First-principles data

crystal, case, functional, remark, initial-state W 4f binding-energy shift caused by the defect (one atom 1.8 Å from the defect's centre) [eV], initial-state Hf 4f binding-energy shift caused by the defect (one atom 2.0 Å from the defect's centre) [eV], initial-state Hf 4f binding-energy shift caused by the defect (one atom 2.2 Å from the defect's centre) [eV], initial-state O 1s binding-energy shift caused by the defect (mean over 2 atoms 2.4 Å from the defect's centre) [eV], initial-state O 1s binding-energy shift caused by the defect (one atom 2.6 Å from the defect's centre) [eV], initial-state W 4f binding-energy shift caused by the defect (one atom 2.7 Å from the defect's centre) [eV]
orthorhombic Hf0.5Zr0.5O2 between W(001) electrodes, "interstitial H (1.4 Å outside the electrode's outer plane that the polarization points towards; nearest its centre are H at 0.0 Å, W at 1.8 Å and Hf at 2.0 Å) in a stack", PBEsol on r2SCAN geometries, atoms' shifts narrowly missed their lab check; one small model of the interface, 0.06, 0.08, 0.09, -0.02, -0.02, 0.01